| Compound | System | Method | Remark | Lower limit of log10 of the uptake rate on TaN(100) over that on SiOCH (150 °C) | Upper limit of log10 of the uptake rate on TaN(100) over that on SiOCH (150 °C) |
|---|---|---|---|---|---|
| bare cubic TaN(100), distorted versus methylated amorphous SiO2 (a model of SiOCH), with 2.8 Si-CH3 and 1.4 OH per nm² | initial uptake of bis(ethylcyclopentadienyl)ruthenium with no inhibitor, precursor at 10 Pa | transition-state theory on optB88-vdW//r²SCAN+rVV10 (no better than guessing on published processes) | r2SCAN+rVV10 missed its lab check on sticking probabilities; first steps on ideal surfaces, not a film's selectivity; one patch of a glass that a learned potential made; the limits are for a further step that takes 1 s or no time; the slab may have a lower form; this approach missed its lab check on selectivity; uptake on SiOCH may be too high; uptake on TaN(100) may be too high | 11.7 | 15.4 |